First-principles data

Crystal & Space group & System & Method & Remark & Result \\
\hline
OH-terminated α-cristobalite SiO$_{2}$(101), 4.9 single SiOH/nm² & - & reaction O-SiMe3* + NH2 → O-SiMe2(CH2)* + NH3 (hydrogen abstraction by a radical; following O-H* + SiMe3(NMe2) → O-SiMe3* + HNMe2; the grafted Si is bonded to one O of the surface), 1.63 nm² cell & RPBE//r2SCAN+rVV10 & not checked against measurements; depends on whether the radical takes a hydrogen bond & surface reaction barrier from the adsorbed reactant, E$_{act}$ 0.39 eV; energy of the transition state above the separated reactants 0.25 eV; reverse barrier from the adsorbed products 0.59 eV \\
monoclinic HfO2 & P21/c & interstitial Ni, charge +1, spin 1/2, about Ci symmetry, nucleus: Ni with 4 O at 1.98 to 1.99 Å and 2 Hf at 2.47 to 2.48 Å, part of the defect and with the most spin & r2SCAN on HSE06 geometries & transition-metal guests' couplings missed their lab check; the orbital term is left out, and may be large & dipolar hyperfine parameter T for ⁶¹Ni (A$_{∥}$ = A$_{iso}$ + 2T) 79.6 MHz \\
the gas-phase reaction AlF3 + H2S → AlF2(SH) + HF & - & - & transition-state theory on ωB97M-V//PBE0-D3(BJ) & not checked against measurements; the saddle lies below the separated products; the barrier from the reactants' complex may be much higher & decadic logarithm of the rate per molecule (s⁻¹) at T = 200 °C with 100 Pa of the co-reactant 0.3; decadic logarithm of the rate per molecule (s⁻¹) at T = 300 °C with 100 Pa of the co-reactant 1.5; decadic logarithm of the rate per molecule (s⁻¹) at T = 400 °C with 100 Pa of the co-reactant 2.4 \\
InGaZnO$_{4}$ in the amorphous phase & - & O atom (bonded to 2 In and 1 Ga; 2.87 Å from the defect) at an O vacancy holding one H (charge -1; as H on metal; the missing O was bonded to 3 In and 1 Zn; nearest metals Zn at 1.6 Å, In at 1.9 Å, In at 2.4 Å, In at 2.4 Å and Ga at 3.5 Å) & HSE06 on r2SCAN geometries & such values missed their lab check; a learned potential made the glass; metals trap two of the electrons, and in HSE06 such forms are almost never as stable as charge +1 & nuclear quadrupole coupling constant C_Q of ¹⁷O 5.40 MHz \\
wurtzite-type Al$_{0.75}$Sc$_{0.25}$N with calcium substituted on 4.17% and silicon on 4.17% of the cation sites & - & stress-free, one quasi-random Al32Sc12Si2Ca2N48 cell, single domain & DFT-r2SCAN & not checked against measurements & elastic constant C$_{11}$ 309 GPa; elastic constant C$_{12}$ 144 GPa; elastic constant C$_{13}$ 124 GPa; elastic constant C$_{33}$ 246 GPa; elastic constant C$_{44}$ 99 GPa \\
clean (0001) surface of ruthenium & - & Co atom (bonded to 7 C, and to 2 Ru of the surface) of intact adsorbed CoCp(CO)2, coverage 0.99 per nm² & RPBE ΔSCF on r2SCAN+rVV10 geometries & its lab check passed, but had no case like this; its calibration, in a metal, may not carry over; at best metastable, as a reacted form is lower; less sure for a transition metal in a compound & binding energy of the Co 2p3/2 photoemission line (zero at the Fermi level, calibrated using one measured line) 779.09 eV \\
clean Si(111)-2×2 with adatoms & - & band of the Si-H stretch of SiH bonded to four Si (one mode per cell) at the reacting site after the step SiH3CH3(g) → SiH2CH3* + H* (at an adatom and the nearest rest atom (bare Si and bare Si)), 1.5 nm² cell & rev-vdW-DF2 & the product may have lower forms & harmonic frequency 2031 cm⁻¹ \\
zinc-blende CdTe & F-43m & Fe on Cd's site & r2SCAN+rVV10 & - & QTAIM charge of the Fe atom with the defect in the +1 charge state 0.88 e; QTAIM charge of the Fe atom with the defect in the 0 charge state 0.79 e \\
cubic Al$_{3}$Sc & Pm-3m, cubic & Ge substituting for Al at the (111) superlattice intrinsic stacking fault (SISF), with a shift of 1/3[-1-12] & RPBE on r2SCAN geometries & not checked against measurements & E$_{seg}$ at the site nearest the fault plane, negative for binding -0.067 eV \\
the aqueous oxidation of the Ge-Ge bond of GeH2(GeH3)-GeH3 (a cluster model of germanium) by peracetic acid & - & 3 further explicit waters, etchant at 1 mol/L, one-step oxidation & PBE0-D3(BJ)/SMD//B3LYP-D4 & this method missed its lab check; the change with temperature is unreliable; B3LYP-D4 and ωB97M-V disagree, so the saddle may be misplaced; ωB97M-V's barriers for Ge and SiGe are far above those from measured etch rates & log10 of the reaction rate per bond in 1/s from the Eyring equation at 80 °C with 1 M etchant -8.4 \\
gas-phase reaction Ca(NEt2)2 → Ca(NEt2) + NEt2 & - & - & a collision-limit estimate on r2SCAN-D4//PBE0-D3(BJ) & not checked against measurements & upper bound on log10(k∞/s⁻¹) at 200 °C -9.9; upper bound on log10(k∞/s⁻¹) at 300 °C -4.8; upper bound on log10(k∞/s⁻¹) at 400 °C -1.2 \\
reaction Mo(Cp)* + H* → Mo* + CpH* on Mo(111) & - & - & harmonic transition-state theory on rev-vdW-DF2 & this method missed its lab check on barriers; only an estimate, as no saddle converged & log10(k$_{f}$/s⁻¹) at 200 °C, per site at unit coverages -9.3; log10(k$_{f}$/s⁻¹) at 300 °C, per site at unit coverages -5.5; log10(k$_{f}$/s⁻¹) at 400 °C, per site at unit coverages -2.8; log10 of the reverse rate coefficient in s⁻¹ per surface site at 300 °C, for unit coverages of the reacting species 5.9 \\